DFT results

a 3-atom Ir cluster on Si(100)-(2×1), with one H on each dimer atom, lowest form found, including any reaction with the surface
functional: r2SCAN+rVV10
remark: may include a change of the surface itself; an atom lies within the surface; it reacts with the surface, and a lower structure may well be missing
distance to the nearest surface Si atom: 2.27 Å
cluster-projected net spin moment, Hirshfeld scheme: 0.4 μB